DFT results

clean NiAl(110) surface, ordered monolayer of the phosphonic acid C12H27O3P (R-PO(OH)2 → RPO3* + H2, R = dodecyl), 4.33 molecules per nm², 1 per cell
functional: rev-vdW-DF2
number of gauche bonds in the tails: 0 per cell
mean number of bonds to the surface: 4 per molecule
mean bond length from the molecule's O to the surface's Al: 1.90 Å
bond length from the molecule's O to the surface's Ni: 2.09 Å

hydroxylated wurtzite ZnO(0001), with 5.6 bridging OH per nm², F atom (bonded to Mo; accepting an H bond from O; one of 5 alike) of intact adsorbed MoF6, coverage 0.92 per nm²
functional: r2SCAN on r2SCAN+rVV10 geometries
remark: the slab has an unscreened polarization field; partly dissociated, with a bond stretched by over 18%; a bond of the surface opens
Bader charge of F (ground state): -0.64 e
Bader charge of F (with the core hole, counting its charge): 0.02 e
adsorbate's gain of Bader electrons with the core hole (which overstates the charge transfer): 0.26
range of the initial-state F 1s shifts over the like atoms (highest less lowest): 0.24 eV

free-standing Hf0.5Zr0.5O2 slab (parent phase: tetragonal P42/nmc, orientation: (101), cation layers: 6), indexed on a 3.6 × 3.6 × 5.2 Å cell, Hf and Zr in alternate planes, with 2 H2O taken up on each face, doped with 1 La for Hf and 1 interstitial H per 45 Å² cell, dopants in the outermost cation layer at the face with the higher vacuum level before doping
functional: one-shot HSE06 on r2SCAN+rVV10 orbitals and geometries
remark: not checked against measurements
solution energy (taking up hexagonal La2O3 and H2O and giving off monoclinic HfO2): -1.577 eV per La

uncovered Ni(111) surface, reaction CoCp(CO)2 → Co(C5H5)(CO)* + CO* (dissociative adsorption), 0.83 nm² cell
functional: rev-vdW-DF2//r2SCAN+rVV10
remark: not checked against measurements
adsorption energy before reaction (negative if bound): -2.40 eV
reaction energy (from the separated reactants to the product): -2.95 eV
reaction energy (from the separated reactants to the product, at the best site found): -3.08 eV

otherwise H-saturated Si(001)(2×1) containing rebonded SB steps, reaction B2H6(g) → BH3* + BH3(g) (dissociative adsorption) at two neighbouring rebonded atoms at a step's foot (bare Si and bare Si), 4.73 nm² cell
functional: r2SCAN+rVV10
remark: other bonds change too
zero-point correction to the reaction energy (from the separated reactants to the separated products): -0.21 eV

diffusion of the interstitial Cu along the Σ13 (320)[001] symmetric tilt grain boundary in rock-salt TiN
functional: r2SCAN
remark: not checked against measurements
segregation energy from the same defect in bulk TiN (negative if bound): -6.74 eV

bulk HfF4 (space group C2/c), etch reaction HfF4(s) + 4 CH3COOH(g) → Hf(CH3COO)4(g) + 4 HF(g)
functional: rev-vdW-DF2//r2SCAN+rVV10
remark: only r2SCAN+rVV10 has a lab check's verdict
overall reaction energy per atom removed: 2.52 eV

amorphous In-Zn oxide (In:Zn = 1:2), O atom (bonded to 2 In and 2 Zn; 3.67 Å from the defect) at an O vacancy (charge +2; the missing O was bonded to 2 In and 2 Zn; nearest metals Zn at 2.2 Å, In at 2.5 Å, Zn at 2.6 Å, In at 2.6 Å and Zn at 3.3 Å)
functional: HSE06 on r2SCAN geometries
remark: such values missed their lab check; a learned potential made the glass
quadrupole coupling C_Q of ¹⁷O: -2.47 MHz

amorphous In-Ga-Zn oxide (In:Ga:Zn = 2:1:3), O atom (bonded to 3 In and 1 Ga at 1.91 to 2.30 Å), defect-free, quenched sample 6
functional: HSE06 on r2SCAN geometries
remark: such values missed their lab check; a learned potential made the glass
quadrupole coupling C_Q of ¹⁷O: 3.09 MHz

the reaction SiH2Cl2* → SiH2Cl* + Cl* on Si-terminated tetragonal WSi2(112) precovered with 14.5 Si per nm², 1.24 nm² cell
functional: harmonic transition-state theory on optB88-vdW//rev-vdW-DF2
remark: the same calculation in rev-vdW-DF2 missed its lab check on clean surfaces' barriers; the surface itself rearranges; the layer rearranges into a lower form than its reference; an adsorbed state may be short-lived; the search may have missed a lower arrangement of the layer
log10 of the forward rate constant in s⁻¹ (200 °C): 5.9
log10 of the forward rate constant in s⁻¹ (300 °C): 7.0
log10 of the forward rate constant in s⁻¹ (400 °C): 7.7

HfO2/SiO2 bilayer on (001)-oriented Si0.75Ge0.25 epitaxially strained to the Si lattice, Si atom (bonded to 1 S at 2.11 Å, 2 Ge at 2.34 Å and 1 Si at 2.42 Å; bonded to the added S; 0.9 Å into the Si0.75Ge0.25 from the Si0.75Ge0.25/SiO2 interface at the channel's lower face) at a Si dangling bond (backed by two Ge and one Si) with added S (charge -1; 0.2 Å into the Si0.75Ge0.25 from the Si0.75Ge0.25/SiO2 interface at the channel's lower face) in a stack
functional: HSE06 ΔSCF
remark: atoms' shifts narrowly missed their lab check; one small model of the interface; the alloy is an ordered stand-in; the frozen core made Si's shifts 12% too large in test molecules
core-level Si 2p binding-energy shift (relative to the mean line inside the Si0.75Ge0.25 without the defect): 0.31 eV

intermetallic Ni2Al3 (space group P-3m1, no. 164), vacancy-assisted lanthanum migration, on Al's site, paired with a vacancy of Al
functional: r2SCAN
Bader charge of La (at the transition state): 1.37 e
magnetic moment of La (at the transition state): 0 μB
relaxation volume (at the transition state): 7.9 Å³
shortest La-Ni distance (at the transition state): 2.83 Å
shortest La-Al distance (at the transition state): 2.93 Å

Cu at the Rh(111)/Ti(0001) coincidence interface, one solute atom per 1.00 nm², matched at 16:13 surface cells, rotated by 13.9°, Ti strained by 1.6% and 1.6%
functional: r2SCAN
remark: not checked against measurements; an idealized interface, with no sites tried inside the Ti; a lower structure may exist; the conductor would break within itself first
free-surface segregation energy from a substitutional site in bulk Rh (negative if bound) (solute on the Ti fracture surface): 0.10 eV

silanol-terminated SiO2 (α-cristobalite, (101) face) with 4.9 single ≡Si–OH sites per nm², C atom (bonded to 3 H and In; one of 2 alike) of intact adsorbed InMe2(OiPr), coverage 0.61 per nm²
functional: PBEsol ΔSCF on r2SCAN+rVV10 geometries
remark: not checked against measurements; at best metastable, as a reacted form is lower
core-level C 1s binding-energy shift (relative to C bonded to 3 H and In in gaseous InMe2(OiPr)): -0.50 eV

2H-AlN, Li_Al defect, charge +1, spin 3/2, about C3v symmetry, nucleus: Al with 4 N at 1.87 to 1.90 Å, 1.9 Å from the atom with the most spin, mean of 6 alike
functional: r2SCAN on HSE06 geometries
quadrupole coupling eQVzz/h of ²⁷Al: 3.40 MHz
net spin on the atom (in its Voronoi cell): -0.004 electrons

MgZnO2(Pmc21):Sb_Mg 6.25%, 1.3×10²¹ cm⁻³, ordered alloy, periodic array of neutral dopants, at the undoped r2SCAN lattice, site symmetry m, no spin-orbit coupling
functional: TASK on r2SCAN geometries
remark: not checked against measurements; another form is close in energy, and other methods may prefer it; the Fermi level is uncertain
Fermi level above the conduction band edge: 0.551 eV